{"compound": "monoclinic BaPt2SnBi", "space_group": "P2_1/m, #11", "method": "r²SCAN+rVV10", "colour CIELAB (L*)": 78, "colour CIELAB (a*)": -1, "colour CIELAB (b*)": 13, "colour CIELAB (C*)": 13}
{"compound": "monoclinic Rb2(O2)Br", "space_group": "C2/m, #12", "method": "r²SCAN+rVV10", "electron density of states mass [m_e]": 35, "effective density of conduction states at 300 K [per cm³]": 5.2e+21, "distance to the next conduction band of its spin [eV]": 2.42, "hole mass [m_e]": 8.5, "hole density of states mass [m_e]": 8.6, "effective density of valence states at 300 K [per cm³]": 6.3e+20}
{"compound": "hexagonal Hf3NiZn2Al3", "space_group": "P-62m, #189", "method": "DFT-r2SCAN", "mean interband ε2 from 800 to 2500 nm": 28}
{"compound": "orthorhombic RaPb(SO4)2", "space_group": "Pmc2_1, #26", "method": "r²SCAN+SOC", "valence spin splitting [meV]": 9, "conduction spin splitting [meV]": 3, "conduction spin splitting coefficient α [eV Å]": 0.10}
{"compound": "rhombohedral Cs3Sm3NpS8", "space_group": "R-3m, #166", "method": "r²SCAN+rVV10 shifted to the HSE06 gap", "remark": "4f levels left out", "onset of direct absorption at 1 per μm [eV]": 2.98, "theoretical onset above band gap [eV]": 0.09, "onset of direct absorption at 10 per μm [eV]": 3.79, "direct absorption at 589 nm [per μm]": 0.00, "efficiency of an ideal solar cell 0.5 μm thick by direct absorption [%]": 2.9}
{"compound": "Th2FeB10", "space_group": "Pbam", "method": "DFT-r2SCAN", "shear modulus [GPa]": 173, "Young's modulus [GPa]": 409, "Poisson ratio": 0.18, "density [g/cm³]": 7.90, "hydrostatic bulk modulus [GPa]": 216, "universal anisotropy index": 0.27}
{"compound": "Rb4AuO", "space_group": "Cmcm", "method": "r²SCAN+rVV10", "states at the Fermi level [per eV per atom]": 0.20}
{"compound": "triclinic C12H12Br2CdN2O2", "space_group": "P-1, #2", "method": "r²SCAN+rVV10", "hole mass (at 2° from a) [m_e]": 2.5, "hole mass (at 11° from [011]) [m_e]": 9.8, "hole mass (at 21° from [01−1]) [m_e]": 32}
{"compound": "tetragonal La4Mg3Fe", "space_group": "P4/mmm, #123", "method": "DFT-r2SCAN", "electrons per atom (filled shells, La 5d)": 2.7, "band centre from the Fermi level (filled shells, La 5d) [eV]": -1.26, "electrons per atom (filled shells, La 4f)": 0.1, "band centre from the Fermi level (filled shells, La 4f) [eV]": -0.77, "electrons per atom (filled shells, Fe 3d)": 6.5, "band centre from the Fermi level (filled shells, Fe 3d) [eV]": -2.79}
{"compound": "hexagonal Dy3Ru4Al12", "space_group": "P6_3/mmc, #194", "method": "DFT-r2SCAN", "states at the Fermi level per eV per atom of its element (Dy 5d)": 0.59, "states at the Fermi level per eV per atom of its element (Ru 4d)": 0.55, "states at the Fermi level per eV per atom of its element (Al 3p)": 0.23}
{"compound": "monoclinic Ho4O4(BO3)Cl", "space_group": "P2_1/c, #14", "method": "DFT-r2SCAN", "mean electron effective mass [electron masses]": 4.90}
{"compound": "monoclinic Ca3Zr2SnN6", "space_group": "C2/m, #12", "method": "r²SCAN shifted to the HSE06 gap", "theoretical onset above band gap [eV]": 0.66, "onset of direct absorption at 10 per μm [eV]": 2.99, "direct absorption at 589 nm [per μm]": 0.00, "efficiency of an ideal solar cell 0.5 μm thick by direct absorption [%]": 6.3}
{"compound": "orthorhombic HfMnSi", "space_group": "Pnma, #62", "method": "DFT-r2SCAN", "plasma frequency [eV]": 1.15, "rms Fermi velocity [×10⁵ m/s]": 1.83, "resistivity times mean free path [×10⁻¹⁶ Ω m²]": 73.2, "lowest plasma frequency [eV]": 0.98, "highest plasma frequency [eV]": 1.35, "resistivity times mean free path along best axis [×10⁻¹⁶ Ω m²]": 59.9}
{"compound": "tetragonal VPt6Au", "space_group": "P4/mmm, #123", "method": "DFT-r2SCAN", "volume [Å³ per atom]": 15.2}
{"compound": "tetragonal LaYIr4Si4", "space_group": "P4/mmm, #123", "method": "DFT-r2SCAN", "reflectance (450 nm) [%]": 43, "reflectance (550 nm) [%]": 42, "reflectance (633 nm) [%]": 46, "reflectance (650 nm) [%]": 46}
{"compound": "orthorhombic LaY2Pt4", "space_group": "Immm, #71", "method": "DFT-r2SCAN", "unscreened plasma energy of free electrons [eV]": 3.51, "least unscreened plasma energy over polarisations [eV]": 3.00, "lowest plasmon [eV]": 11.17, "sunlight absorbed by an opaque piece [%]": 48, "daylight through a 10 nm film [%]": 26, "width of hyperbolic range [eV]": 0.00}
{"compound": "BaNiCuSi", "space_group": "P-6m2", "method": "DFT-r2SCAN", "permittivity at 633 nm (ε1)": -2.7, "permittivity at 633 nm (ε2)": 9.7}
{"compound": "CaLaPtAg", "space_group": "Amm2", "method": "DFT-r2SCAN", "mean Bader charge (Ca) [e]": 1.37, "mean Bader charge (La) [e]": 1.45, "mean Bader charge (Pt) [e]": -1.70, "mean Bader charge (Ag) [e]": -1.12}
{"compound": "monoclinic Tl4N2Br5", "space_group": "C2/m, #12", "method": "r²SCAN+rVV10", "mean interband ε2 from 800 to 2500 nm": 3.3}
{"compound": "tetragonal Rh2AuSi", "space_group": "P4/mmm, #123", "method": "DFT-r2SCAN", "width of hyperbolic range [eV]": 0.00, "mean interband ε2 from 800 to 2500 nm": 26}
{"compound": "stillwellite-type LaSiBO5", "space_group": "P3_121, #152", "method": "DFT-r2SCAN", "distance to the next valence band [eV]": 0.60}
{"compound": "monoclinic C10H9BrClNO2", "space_group": "P2_1, #4", "method": "r²SCAN+rVV10", "hole mass (at 8° from a) [m_e]": 7.9, "hole mass (along b) [m_e]": 8.0, "hole mass (at 8° from the normal to the ab plane) [m_e]": 28}
{"compound": "orthorhombic ZrAg3In", "space_group": "Cmcm, #63", "method": "DFT-r2SCAN", "electrons per atom (filled shells, In 5p)": 2.7, "band centre from the Fermi level (filled shells, In 5p) [eV]": -2.98}
{"compound": "monoclinic Li3CeSc2Se6", "space_group": "C2/m, #12", "method": "DFT-r2SCAN", "mean Bader basin volume (Li) [Å³]": 4.1, "mean Bader basin volume (Ce) [Å³]": 20.3, "mean Bader basin volume (Sc) [Å³]": 10.9, "mean Bader basin volume (Se) [Å³]": 35.5}
{"compound": "tetragonal Sm2O2Te", "space_group": "I4/mmm, #139", "method": "DFT-r2SCAN", "mean Bader basin volume (Sm) [Å³]": 17.0, "mean Bader basin volume (O) [Å³]": 13.2, "mean Bader basin volume (Te) [Å³]": 41.7}
{"compound": "orthorhombic Ba2CdNpS5", "space_group": "Cmc2_1, #36", "method": "r²SCAN+rVV10", "electrons per atom (filled shells, Ba 5p)": 6.0, "band centre from the valence band top (filled shells, Ba 5p) [eV]": -12.00, "electrons per atom (filled shells, Cd 4d)": 10, "band centre from the valence band top (filled shells, Cd 4d) [eV]": -7.80, "electrons per atom (filled shells, Np 6d)": 2.3, "electrons per atom (filled shells, Np 5f)": 3.9}
{"compound": "monoclinic Ni2Cu3Au4", "space_group": "C2/m, #12", "method": "DFT-r2SCAN", "electrons per atom (filled shells, Ni 3d)": 9.0, "band centre from the Fermi level (filled shells, Ni 3d) [eV]": -1.02, "electrons per atom (filled shells, Cu 3d)": 9.8, "band centre from the Fermi level (filled shells, Cu 3d) [eV]": -2.54, "electrons per atom (filled shells, Au 5d)": 9.7, "band centre from the Fermi level (filled shells, Au 5d) [eV]": -4.84}
{"compound": "hexagonal Sc6AuBi2", "space_group": "P-62m, #189", "method": "DFT-r2SCAN", "formation energy [eV per atom]": -0.65}
{"compound": "Co2Si-type dinickel germanide", "method": "DFT-r2SCAN", "elastic constant (C11) [GPa]": 206, "elastic constant (C12) [GPa]": 150, "elastic constant (C13) [GPa]": 137, "elastic constant (C22) [GPa]": 303, "elastic constant (C23) [GPa]": 164, "elastic constant (C33) [GPa]": 299}
{"compound": "orthorhombic Rh3Ga16", "space_group": "Ccce, #68", "method": "DFT-r2SCAN", "states at the Fermi level per eV per atom of its element (Rh 4d)": 0.18, "states at the Fermi level per eV per atom of its element (Ga 4s)": 0.064, "states at the Fermi level per eV per atom of its element (Ga 4p)": 0.14}
{"compound": "orthorhombic TaGa3", "space_group": "Imm2, #44", "method": "DFT-r2SCAN", "permittivity at 633 nm (ε1)": 6.2, "permittivity at 633 nm (ε2)": 24}
{"compound": "tetragonal La5Ga4Al", "space_group": "P4/mmm, #123", "method": "DFT-r2SCAN", "colour CIELAB (L*)": 83, "colour CIELAB (a*)": -4, "colour CIELAB (b*)": -1, "colour CIELAB (C*)": 4}